{"formula": "scacchite (MnCl2)", "sg": "R-3m", "xc": "r2SCAN+U+rVV10", "formation energy per atom [eV atom⁻¹]": -1.64, "observed": "formation enthalpy -481.3 kJ/mol (scacchite, 298.15 K)"}
{"formula": "InSi2P", "sg": "Pmm2", "xc": "DFT-r2SCAN", "ε_∞": 11.08}
{"formula": "α-NaAlO2", "case": "temperature: 300", "xc": "Boltzmann equation in r2SCAN", "mean κ_lat at T = 300 K obtained by solving the phonon Boltzmann equation with r2SCAN force constants [W/m·K]": 22.97, "κ_lat along the lowest-conductivity axis (T = 300 K, r²SCAN) [W/m·K]": 13.3, "ratio of maximum to minimum directional lattice thermal conductivity at 300 K from the Boltzmann transport equation with the r2SCAN functional": 2.10, "mean relative phonon linewidth at 300 K (BTE, r2SCAN) [%]": 1.10, "off-diagonal fraction κ_OD/κ_L at 300 K (BTE, r2SCAN) [%]": 1.00}
{"formula": "TaW2Si6", "sg": "I4/mmm", "xc": "DFT-r2SCAN", "bulk modulus K [GPa]": 220}